First-principles data

| compound | space group | functional | strain at the best match to GaN(0001) that keeps its symmetry [%] | smallest cell that fits GaN(0001) within 2% [Å²] | strain at the best simple match to GaN(0001) that keeps its symmetry [%] | strain at the best simple match to GaN(0001) [%] |
|---|---|---|---|---|---|---|
| zinc chromium sulfide ZnCr₅S₆ | P3̄1m | r2SCAN meta-GGA | 3.7 | 238 | 3.7 | 3.7 |
| ZnCr₄Se₃S | P3̄1m | r2SCAN meta-GGA | 1.8 | 35 | 1.8 | 1.8 |